{"compound": "VCr3Na4Se8", "space_group": "R-3m, no. 166", "method": "r2SCAN shifted to the HSE06 gap", "refractive index at long wavelengths": 2.84, "electronic permittivity": 8.06, "refractive index at 589 nm": 3.02, "birefringence at long wavelengths": 0.511, "birefringence at 589 nm": 0.434, "onset of direct absorption at 1 per μm [eV]": 1.19}
{"compound": "SnLa4SbS2", "space_group": "P2/m, no. 10", "method": "r2SCAN+rVV10", "states at the Fermi level per eV per atom of its element (S 3p)": 0.049}
{"compound": "Zr4SrSe8", "space_group": "R-3m, no. 166", "method": "r2SCAN+rVV10", "elastic constant (C11) [GPa]": 109, "elastic constant (C12) [GPa]": 25.2, "elastic constant (C13) [GPa]": 18.5, "elastic constant (C33) [GPa]": 42.3, "elastic constant (C44) [GPa]": 19.9, "elastic constant (C14) [GPa]": -8.8}
{"compound": "Zn2Ir3Ba", "space_group": "P6/mmm, no. 191", "method": "DFT-r2SCAN", "magnetisation [T]": 0.082, "spin polarisation at Fermi level [%]": -57}
{"compound": "AlCo8", "space_group": "I4/mmm, no. 139", "method": "DFT-r2SCAN", "width of hyperbolic range [eV]": 0.00, "mean interband ε2 from 800 to 2500 nm": 47}
{"compound": "Mn2YBaS5", "space_group": "P4/mmm, no. 123", "method": "DFT-r2SCAN", "states at the Fermi level [per eV per atom]": 0.091}
{"compound": "AgZrSnS4", "space_group": "Imma", "method": "DFT-r2SCAN", "volume [Å³ per atom]": 23.0}
{"compound": "RuPO4", "space_group": "Cmcm, no. 63", "method": "DFT-HSE06", "theoretical band gap [eV]": 2.32}
{"compound": "In2Au9La", "space_group": "R-3m, no. 166", "method": "DFT-r2SCAN", "electrons per atom (filled shells, La 5d)": 2.0, "band centre from the Fermi level (filled shells, La 5d) [eV]": -3.34, "electrons per atom (filled shells, La 4f)": 0.2, "band centre from the Fermi level (filled shells, La 4f) [eV]": -2.46, "electrons per atom (filled shells, Au 5d)": 9.7, "band centre from the Fermi level (filled shells, Au 5d) [eV]": -4.68}
{"compound": "GaMg3Ba4", "space_group": "P4/mmm, no. 123", "method": "DFT-r2SCAN", "states at the Fermi level per eV per atom of its element (Ba 5d)": 0.91, "states at the Fermi level per eV per atom of its element (Ga 4s)": 0.039, "states at the Fermi level per eV per atom of its element (Ga 4p)": 0.92}
{"compound": "GaNpO4(OH)2", "space_group": "P-1", "method": "DFT-HSE06", "theoretical least direct gap [eV]": 2.96, "theoretical band gap with spin-orbit coupling [eV]": 2.70, "theoretical least direct gap with spin-orbit coupling [eV]": 2.70}
{"compound": "CoCaBaO4", "space_group": "P21/m, no. 11", "method": "r2SCAN+U", "hole mass (at 5° from c) [m_e]": 23, "hole mass (along b) [m_e]": 26, "hole mass (at 5° from the normal to the bc plane) [m_e]": 33}
{"compound": "Sn4CuPt3La2", "space_group": "P-4m2, no. 115", "method": "DFT-r2SCAN", "states at Fermi level with spin-orbit coupling [per eV per atom]": 0.42}
{"compound": "Li2Po", "space_group": "Fm-3m", "method": "r2SCAN + spin-orbit coupling", "r2SCAN gap with the coupling [eV]": 1.83}
{"compound": "PdCo8S8", "space_group": "Fm-3m, no. 225", "method": "DFT-HSE06", "sizes of the largest moments within atomic spheres (Co) [μB]": 1.88, "sizes of the largest moments within atomic spheres (S) [μB]": 0.13}
{"compound": "CuIrGd", "space_group": "Imma, no. 74", "method": "DFT-r2SCAN", "mean interband ε2 from 800 to 2500 nm": 41}